Relaxed structures from a DFT study of the gas-phase ligand exchange WH2Cl3 + BH3 → WH3Cl2 + BH2Cl

They can include metastable forms and fragments. Learned potentials proposed many of the starting structures.

The reactants' complex (1 B, 3 Cl, 5 H and 1 W atoms, doublet), relaxed in ωB97X-D3(BJ):
10
pbc="F F F"
W 0.248 -0.539 0.381
Cl 2.046 -1.834 -0.262
Cl 1.554 0.312 2.057
Cl -1.099 -2.351 0.009
H -0.438 -0.099 -1.368
H -0.815 -0.472 1.677
B -0.427 1.056 -0.824
H 0.784 1.128 -0.429
H -0.783 1.944 -1.519
H -1.07 0.854 0.277
